HSE06 gives a Ni atom occupying an Al lattice site in tetragonal Fe2CoAl4 (No. 139) (1 out of 16) (remark: doubtful: the average over energy may be far from the value at the Fermi level itself, and can even change the other way) a density of states within about 0.4 eV of the Fermi level of 0.303 states/eV per atom. r2SCAN predicts that the hexagonal TiAg2 (10-11) surface (No. 191) (8.9 Å thick film) has a work function of 4.38 eV.